Computed values

Formula, Space group, Case, Functional, Remark, Result, experiment
HfWSi, Pnma, "Al substituting for W, 1 in 8", PBEsol, -, substitutional energy 0.52 eV, -
CoFe7B4, No. 38, "Mn_Fe center (site 2 of 5), 1 in 21", r2SCAN, -, unit-cell edge length a 7.194 angstrom; length of lattice vector b 4.220 angstrom; lattice parameter c 7.203 angstrom; mean dopant–neighbour distance over the 15 closest atoms 2.503 angstrom; change in average atomic volume 0.442 %, -
BiAl2Pd9, No. 123, "Pd_Al⁰ center, 48-atom cell, from the pure elements", PET-OMat-S (machine-learned potential), -, E_form 2.45 eV, -
Pb7S2Se2Te3, No. 2, -, AM05, doubtful: it includes the strain energy of another functional's geometry, ΔE_f -0.49 eV atom⁻¹, -
AgTlS, Pnma, -, HSE06, -, calculated band-gap energy 1.03 eV, -
ordered Ti2Ge0.5Si0.5, No. 124, "(101) face, 5.8 Å film", N12, doubtful: it includes the strain energy of another functional's geometry, surface energy γ 2.33 J m⁻², -
Pt3MnO8, -, "Va_Pt⁰ center in a sheet, 36-atom cell", r2SCAN, not the ground state, total magnetization of the cell 7 μB; maximum site-projected spin moment 2.773 μB, -
Mn5Si3-type V5Si3, -, -, r2SCAN, -, average DOS within approximately ±0.4 eV of the Fermi level 0.866 states/eV per atom, -
ordered Ga0.4Al0.6P0.8Sb0.2, No. 44, "As_P center (site 3 of 4), 1 in 12", TM, doubtful: it includes the strain energy of another functional's geometry, substitutional energy 0.18 eV, -
PtV7, No. 229, "Al_Pt center, 1 in 4", r2SCAN, -, substitutional energy 1.32 eV, -
ordered Cs0.5Rb0.5BrF, No. 107, "Ba_Rb center, 1 in 5", HSE06, -, unit-cell edge length a 4.189 angstrom; lattice parameter c 20.63 angstrom; mean dopant–neighbour distance over the 5 closest atoms 2.612 angstrom; change in average atomic volume 0.977 %, -
TiZnBaSe4, No. 125, -, HISS, -, "calculated direct gap E_g,dir 3.428 eV; hole conductivity effective mass (directional harmonic mean) 0.704 m_0", -
Bi2Rh2Y, No. 59, "Bi_i⁰ center, 30-atom cell", r2SCAN, -, average DOS within approximately ±0.4 eV of the Fermi level 0.513 states/eV per atom, -
Mo3TiZr2N6, No. 149, "Va_Mo⁰ center (site 2 of 3), 36-atom cell", r2SCAN, -, average outward displacement of the defect's nearest neighbors 0.076 angstrom; maximum displacement of a host atom from its unrelaxed position 0.175 angstrom, -
TiZr6C7, No. 12, "Hf_Zr center (site 1 of 3), 1 in 18", PBEsol, -, substitutional energy -0.14 eV, -
chalcopyrite AlAgSe2, -, "Co_Al center, 25% Co", SCAN+rVV10, doubtful, total magnetization of the cell 2 μB, -
stibnite Sb2S3, -, "B_Sb center (3-fold site), 1 in 24", HSE06+D3(BJ), -, calculated largest energy gap near the Fermi level 1.902 eV; calculated occupied-unoccupied gap 1.902 eV, undoped Sb2S3 (Pnma): band gap = 1.7 eV (0 K)
Al5InN5As, No. 156, "Si_N center (site 1 of 5), 1 in 15", r²SCAN+SOC, -, average DOS within approximately ±0.4 eV of the Fermi level 0.062 states/eV per atom, -
Zn2CdS2Te, No. 44, "Cu_Zn center, 25% Cu", r2SCAN, doubtful, calculated largest energy gap near the Fermi level 0.922 eV, -
ordered Mg0.25Cd0.75Te0.75Se0.25, No. 160, -, HSE06, -, compression modulus 41 GPa, -
reidite (ZrSiO4), I41/a, "Se substituting for Si, 1 in 4", r2SCAN, -, substitutional energy 8.58 eV, -
B11 AuTi, No. 129, -, BEEF-vdW, -, average DOS within approximately ±0.4 eV of the Fermi level 0.618 states/eV per atom, -
In6Cu4IrCo, No. 12, -, PBEsol, -, average DOS within approximately ±0.4 eV of the Fermi level 0.366 states/eV per atom; shear modulus (VRH average) 27.46 GPa; VRH-averaged elastic modulus E 76.72 GPa; highest Γ-point phonon frequency of the simulation cell 180.1 cm⁻¹; ν_VRH 0.397; polycrystalline longitudinal elastic wave velocity v_l 3.947 km s⁻¹, -
YPSe4, -, "Sb_P center in a sheet, 1 in 6", HSE06, -, ionization energy 6.66 eV, -
Mo2Nb2C3, No. 12, "Sc_Nb center, 1 in 8", HSE06, -, average DOS within approximately ±0.4 eV of the Fermi level 0.293 states/eV per atom, -
Cu6AlSn, P-6m2, -, PET-OMat-S (machine-learned potential), -, V/N 13.4 Å³/atom, -
PtTa, No. 51, -, r2SCAN, -, average DOS within approximately ±0.2 eV of the Fermi level 0.754 states/eV per atom; mean carrier speed at the Fermi energy 4.185 10⁵ m/s, -
RhCa8, No. 225, -, PBEsol, -, compression modulus 20 GPa, -
Au2AgCuIn2, P-4m2, "neutral Cu interstitial, 24-atom cell", r2SCAN, -, average DOS within approximately ±0.4 eV of the Fermi level 0.338 states/eV per atom, -
AlRbSbH, No. 160, "(11-20) face, 4.4 Å film", r2SCAN, -, ionization energy 3.80 eV, -
Cs2ZrCl4Br2, C2/m, "neutral Cs vacancy, 36-atom cell", PBEsol, -, total magnetization of the cell 1 μB; maximum site-projected spin moment 0.081 μB, -
ordered Hf0.5Zr0.5O2, No. 109, "Va_Hf⁰ center, 48-atom cell", r²SCAN+D3(BJ)-ATM, -, total magnetization of the cell 4 μB; maximum site-projected spin moment 0.785 μB, -